Simulation summary

## HfVO4 (hafnium vanadium oxide) (P2/c, monoclinic), neutral interstitial lithium (Li_i), 24-atom simulation cell
HSE results
theoretical E_LUMO − E_HOMO: 1.269 eV
total magnetic moment per cell: 5 μB
maximum spin magnetic moment on a single atom: 1.786 μB

## La3FeAl2O9 (lanthanum iron aluminum oxide) (P-3m1, trigonal), neutral lanthanum-site vacancy (V_La) (site 2 of 2), 45-atom simulation cell
HSE results
theoretical E_LUMO − E_HOMO: 2.395 eV
total magnetic moment per cell: 6 μB
maximum spin magnetic moment on a single atom: 1.981 μB